Simulation summary

CaMg3Cu3 (0001) surface (P63/m, no. 176), 8.4 Å film by HSE03 (remark: doubtful: it includes the strain energy of another functional's geometry) => γ_surf 0.79 J/m2
ThS2 (Fm-3m), neutral S vacancy, 48-atom cell by r2SCAN => calculated largest spacing between adjacent energy levels near the Fermi level 2.377 eV, calculated E_gap (HOMO-LUMO) 0.383 eV